DFT results

Compound, Symmetry, Theory, Electronic permittivity by r2SCAN, expt.
Tl3AsSe4, Pnma, DFT (r2SCAN), 9.13, -
delafossite copper(I) gallium oxide, "R-3m, rhombohedral", DFT (r2SCAN), 5.47, -
BCu2InS4, "I-4, tetragonal", DFT (r2SCAN), 7.71, -
Cu3IS, "P21, monoclinic", DFT (r2SCAN), 7.68, -
GaAs (gallium monoarsenide), -, DFT (r2SCAN), 11.64, electronic permittivity 10.92
Cd4BeSe5, I-4, DFT (r2SCAN), 6.37, -
AgAlSe4Zn2, "I-42m, tetragonal", DFT (r2SCAN), 6.34, -
Ga2O7Sn2, "P21/c, monoclinic", DFT (r2SCAN), 3.67, -
O13Sc2Zr5, "R3, rhombohedral", DFT (r2SCAN), 4.87, -
Na5AgGe2S7, C2/c, DFT (r2SCAN), 4.29, -
GeRb2Se3, "C2/m, monoclinic", DFT (r2SCAN), 3.97, -
pyrochlore lutetium hafnate, "Fd-3m, cubic", DFT (r2SCAN), 4.28, -
Hf2O6Ti, "P21/c, monoclinic", DFT (r2SCAN), 5.06, -
BeCu2SiTe4, "I-42m, tetragonal", DFT (r2SCAN), 10.71, -
BaCuSiTe3, "Pc, monoclinic", DFT (r2SCAN), 7.62, -
CaO4Sb2, "C2/m, monoclinic", DFT (r2SCAN), 4.36, -
BiS2 (bismuth disulfide), "C2/m, monoclinic", DFT (r2SCAN), 11.93, -
GaO6Sc3, "R-3, rhombohedral", DFT (r2SCAN), 4.18, -
Hf3O8Sn, "P1, triclinic", DFT (r2SCAN), 4.46, -
BiVO4 (bismuth vanadium tetraoxide), "Pbcn, orthorhombic", DFT (r2SCAN), 5.64, -
Cd3S4TeZn2, "Imm2, orthorhombic", DFT (r2SCAN), 6.13, -
Ag2BaS4Sn, "I222, orthorhombic", DFT (r2SCAN), 6.14, -
CsCu3S2, "P-3m1, trigonal", DFT (r2SCAN), 4.79, -
F5MgSb, "P21/c, monoclinic", DFT (r2SCAN), 2.49, -